Simulation summary

Within DFT-PBEsol, Ag grain boundary diffusion along the Σ9 (221)[1-10] symmetric tilt boundary in fcc Au (remark: the same calculation in r2SCAN missed its lab check) is found to have an Ag_Au–V_Au pair migration barrier along [1-10] of 0.40 eV, an Ag_Au–V_Au pair migration barrier along [11-4] of 0.49 eV and an activation energy for migration of the Ag interstitial or interstitialcy along [11-4] of 0.62 eV.
the gas-phase dissociative ionization e⁻ + HfF4(NHMe2) → HfF3(NHMe2)⁺ + F + 2 e⁻ was studied in ωB97M-V//ωB97X-D3(BJ) (remark: not checked against measurements), where its thermodynamic energy threshold E_thr at 0 K equals 12.52 eV.
Within r2SCAN+rVV10, Mo_5 on clean Si(100)-p(2×2) with buckled dimers (unreacted with the surface) (remark: this method missed its lab check; an atom lies within the surface; rests on an intact structure that is metastable against reacting with the surface; the flat form isn't level) is found to have an energy of the heaped or upright form less the flat-lying form of -0.06 eV.
Germanium substituting for hafnium in ordered Hf0.5Zr0.5O2 [#7] (polar orthorhombic phase, Hf and Zr in alternate (001) planes, charge -2, atom: O with 1 Ge at 1.96 Å, 1 Hf at 2.08 Å and 1 Zr at 2.11 Å, 2.0 Å from the defect) was studied in PBEsol ΔSCF on r2SCAN geometries (remark: such values missed their lab check), where its O 1s XPS chemical shift vs. the equivalent site in the defect-free crystal equals -0.43 eV and its O 1s core-level binding energy shift relative to the average over O sites in the perfect crystal equals -0.66 eV.
Within DD-PBE0 on HSE06 geometries, boron substituting for silicon neighboring phosphorus substituting for silicon in low quartz (silica) (charge -1, spin 1/2, about C1 symmetry, nucleus: O with 1 P at 1.61 Å and 1 Si at 1.62 Å, 1.61 Å from the atom with the most spin, the lower in isotropic coupling's size of 2 such) (remark: this charge is never the stable one) is found to have an isotropic ¹⁷O HFCC of -17.6 MHz, an axial component of the ¹⁷O hyperfine tensor, (A∥ − A_iso)/2 of -3.26 MHz, a quadrupolar coupling constant χ of oxygen-17 of -7.96 MHz and a Voronoi spin population of the atom of 0.019 electrons.
O on C's site in 4H-SiC [P63mc] (4H polytype, charge 0, on the C site with 4 Si at 1.89 Å, atom: O with 2 Si at 1.68 Å, part of the defect) was studied in HSE06 ΔSCF on r2SCAN geometries (remark: such values missed their lab check), where its ΔEB(O 1s) relative to O_C (q = +2) equals -2.76 eV.
Within DFT (r2SCAN), an In atom (neighbours O at 2.05, 2.10, 2.15, 2.17 and 2.37 Å; nearest metal Ga at 3.03 Å; 4.1 Å from the defect) at an O vacancy holding one H (charge 0; as H on metal; the missing O was bonded to 1 In, 1 Ga and 1 Zn; nearest metals Zn at 1.7 Å, In at 2.0 Å, Ga at 2.4 Å, Ga at 3.4 Å and Ga at 3.6 Å) in amorphous InGaZnO4 (cooled at 3 K/ps) (remark: a learned potential made the glass; this form is never the stable one in HSE06) is found to have a s-channel spin population in the atom's projector augmented-wave sphere of 0.002 electrons, an α minus β p-electron population in the atom's PAW sphere of -0.001 electrons and a d spin density integrated over the atom's PAW sphere of 0.000 electrons.
the gas-phase dissociation MoO2HCl → MoO2H + Cl was studied in r2SCAN-D4//ωB97X-D3(BJ) (remark: not checked against measurements), where its D_0 equals 4.59 eV.